Simulation summary

## (111) Sc2CrH6 surface (Fm-3m), t_film = 7.5 Å
HLE16 results
ionization energy: 3.85 eV

## Sr4GaSi3 (Pmm2), Pb substituting for Ga (Pb_Ga), 1/4 substitution
DFT-PBEsol results
remark: doubtful: the average over energy may be far from the value at the Fermi level itself, and can even change the other way
density of states within about 0.4 eV of the Fermi level: 0.425 states/eV per atom

## Au5Cu (P-62m), Li substituting for Au (Li_Au) (next to 9 Au and 3 Cu), 1/30 substitution
DFT-PBEsol results
substitution energy: -1.16 eV

## Sn3Cd2S5 (C2/m)
MS-PBEl results
remark: doubtful: it includes the strain energy of another functional's geometry
formation energy: -0.34 eV/atom

## (110) Mg2Cr2O7 surface (C2/m), t_film = 4.9 Å
DFT-r2SCAN results
surface energy: 0.81 J/m2

## RbSiH3 (P21/m)
DFT-r2SCAN results
volume: 18.3 Å³/atom

## Cr5Ir (P4/mmm), Ni substituting for Ir, 1 in 4
DFT-r2SCAN results
remark: doubtful
lattice constant a: 2.973 Å
lattice constant c: 8.918 Å
mean distance from the doped site to its 14 nearest neighbours: 2.743 Å
change in volume per atom: -0.195 %

## HfPt4S4Se6 (Cm), 2D form, 1 ML
HISS+SOC results
electron affinity: 4.47 eV

## (100) In4GaP4As surface (Imm2), t_film = 4.1 Å
DFT-PBEsol results
ionization energy: 5.17 eV

## RhNiCu2Al4 (C2), Fe substituting for Ni (Fe_Ni), 1/4 substitution
r2SCAN+rVV10 results
substitution energy: 0.80 eV

## V5S4 (I4/m), Sb substituting for vanadium (Sb_V) (12-fold site), 1/15 substitution
AM05 results
density of states within about 0.4 eV of the Fermi level: 0.789 states/eV per atom

## BaIrAl2In2 (Pmc21)
DFT-r2SCAN results
volume: 23.7 Å³/atom

## NaCl-type GaTe, Sb substituting for Ga (Sb_Ga), 1/16 substitution
DFT-HSE06 results
density of states within about 0.4 eV of the Fermi level: 0.355 states/eV per atom

## YPdGe2 (Cmcm), (001) surface, 8.5 Å film
DFT-HSE06 results
remark: doubtful: it includes the strain energy of another functional's geometry
surface energy: 0.92 J/m2

## FeIr2Rh (Pmm2), neutral Rh vacancy, 32-atom cell
DFT-r2SCAN results
remark: not the ground state
density of states within about 0.4 eV of the Fermi level: 0.970 states/eV per atom
spin polarisation near the Fermi level: -1.84 %
net spin moment of the cell: 27.1 μB
largest spin moment on one atom: 3.269 μB

## Ba2VO4 (I4/mmm)
DFT-PBEsol results
volume: 14.4 Å³/atom